Compound  Symmetry  Theory  mh* (harmonic average over directions) [m_e]
Li2NbVSe4  P-6m2  vdW-DF3-opt1  0.974
Na2AlScSe4  P2/m  HSE06  0.410